compound; symmetry; system; functional; remark; result
4H-silicon carbide; P6_3mc, no. 186; B–S complex (B_C–S_C), 4H polytype, charge 0, spin 1/2, on the hexagonal site of C and the quasi-cubic site of C, about C1 symmetry, nucleus: Si with 4 C at 1.88 to 1.89 Å, 2.72 Å from the atom with the most spin; HSE06; "probably depends on the cell's size; rough, as it's sensitive to the k-mesh; the isotropic part lacks core polarization"; "weakest principal silicon-29 hyperfine coupling -29.2 MHz; middle principal silicon-29 HFC value by magnitude -29.4 MHz; largest-magnitude principal value of the ²⁹Si hyperfine tensor -34.6 MHz"
amorphous Al2SiO5; -; reaction Si-O + H2 → Si-H + H-O of one molecule with one Si-O bond, at one 1.62 Å bond picked as typical, with the attacked Si bonded to 5 O, and the leaving O to 1 Si and 2 Al at angles of 93° and 132° to the bond, with the molecule beside it, before it reacts; r2SCAN+rVV10; a learned potential made the glass; "q_Bader(attacked Si) 3.24 e; Bader effective charge of the departing O atom -1.65 e; QTAIM charge of the molecule's attacking H atom -0.02 e; q_Bader(transferred H) 0.02 e"
non-crystalline Ga-Zn oxide of metal composition Ga:Zn = 1:5; -; "Zn atom (bonded to 4 O; 3.88 Å from the defect) at an O vacancy holding one H (charge +1; as H on metal; the missing O was bonded to 1 Ga and 2 Zn; nearest metals Ga at 1.7 Å, Zn at 1.9 Å, Zn at 2.1 Å, Ga at 3.2 Å and Zn at 3.2 Å)"; r2SCAN; "such values missed their lab check; a learned potential made the glass; the sign means little, as η is near 1"; "⁶⁷Zn NQCC (C_Q) 18.0 MHz; η (EFG) 0.92"
a Ga dangling bond (backed by three N) with added Cl near the interface of SiO2 on the polar faces of Al0.25Ga0.75N; -; 0.5 Å into the Al0.25Ga0.75N from interface 1, the metal face, (0001), of Al0.25Ga0.75N against SiO2; r2SCAN; "one site in one model; the site was built around H, so may be tight; a lower structure may be missing; the passivant also bonds to other atoms; not checked against measurements"; "E_b(Cl) at constant q = 0 (vs. free Cl atom, E_b > 0 means bound) 4.57 eV; binding energy relative to an isolated Cl atom (positive if bound) with the Fermi level at the valence band maximum of Al0.25Ga0.75N 2.12 eV; Cl binding energy relative to the gas-phase atom (positive when bound, E_F midway between the VBM and CBM of Al0.25Ga0.75N) 3.57 eV; energy released on binding a free Cl atom with the Fermi level at the bottom of the Al0.25Ga0.75N conduction band 4.57 eV"